Computed values

[transition-state theory on r2SCAN+rVV10] clean (111) surface of copper, reaction Ru(tmm)(CO)3 → Ru(tmm)(CO)2* + CO* (Ru(tmm)(CO)3 = tricarbonyl(trimethylenemethane)ruthenium) at a full inhibitor layer of 1-hexyne (bound by BuCCH → C6H9* + ½ H2; 6.1 per nm²), less one molecule per cell,, in-plane cell area 1.48 nm², pressure of the gas 10 Pa (remark: not checked against measurements; from a constrained structure, not a true saddle; the inhibitors move aside, over an unknown barrier; the product can fall back, so it assumes a further step that takes 1 s; the top may be a constrained point on the way into the layer; with estimated vibrations): base-10 logarithm of the per-site net rate in s⁻¹ at 150 °C, assuming no competing reactions = -16.2, base-10 logarithm of the per-site net rate in s⁻¹ at 250 °C, assuming no competing reactions = -14.0, base-10 logarithm of the per-site net rate in s⁻¹ at 350 °C, assuming no competing reactions = -13.7
[B2GP-PLYP-D3(BJ)//ωB97X-D3(BJ)] the gas-phase dissociative ionization e⁻ + AlH2(SiMe3) → AlH2⁺ + SiMe3 + 2 e⁻ (remark: not checked against measurements): thermochemical threshold at 0 K = 9.94 eV
[ωB97M-V/C-PCM//B3LYP-D4 with no outer waters and a literature proton hydration energy] the aqueous equilibrium [Pd(OH)(H2O)3]⁺ ⇌ [Pd(OH)2(H2O)2] + H⁺ (remark: the same calculation in ωB97M-V/SMD missed its lab check): acid ionization constant (pK_a) at 25 °C = 1.4
[r2SCAN] InGaZnO₄ (amorphous, low density, 5.24 g/cm³), 24 In atoms, undefected host, quenched structure no. 5 (remark: not checked against measurements; a learned potential made the glass): average initial-state chemical shift in In 1s binding energy for the 17 sites that are 5-fold coordinated by oxygen, referenced to the mean over all indium sites = 0.00 eV, average initial-state chemical shift in In 1s binding energy for the 6 sites that are 6-fold coordinated by oxygen, referenced to the mean over all indium sites = -0.06 eV
[RPBE ΔSCF on r2SCAN+rVV10 geometries] pristine NiAl (110) facet, N atom (in N2; bonded to N) of reacted N2O (split into N2 (on Ni) and O (on Al and Ni)), adsorbate coverage of 1.08 per nm² (remark: not checked against measurements; other products may be lower): core-level N 1s binding-energy shift (relative to N bonded to N and O in gaseous N2O, after adding the adsorbate-free surface's work function) = -8.43 eV
[RPBE-D3//r2SCAN+rVV10] HF adsorbed on GaAs(100)-(2×2), ending in As dimers with one H each, coverage 0.78 per nm², intact (remark: not checked against measurements): adsorption energy, negative when adsorption is favourable = -0.24 eV
[r2SCAN] RuAl (Pm-3m), Ni on Al's site at the top of the slip by [001] on (110) (remark: not checked against measurements; the reference site may not be converged; this method probably overstates the magnetism; the straight path's top, though a path that relaxes sideways is lower): segregation energy at the site closest to the fault plane (negative = bound) = 0.619 eV, segregation energy at the lowest-energy site near the fault (negative = bound) = 0.026 eV
[r2SCAN+rVV10] SnO (monolayer, freestanding) with an in-plane pair of adjacent V_O defects (remark: such values missed their lab check): double acceptor level (−1/−2) above Ev = 3.03 eV, double acceptor level (−1/−2) below Ec = 0.39 eV, (-1/-2) transition level referenced to vacuum = -2.83 eV